DFT results

Calculations on Pb6SSe5 in Cm with PET-OMAD-S (machine-learned potential) (remark: without LO-TO splitting) yield a highest zone-center phonon of 178 cm⁻¹. With DFT (PBEsol), we obtain for In2GaAs3 in P3m1 a bulk modulus of 59 GPa.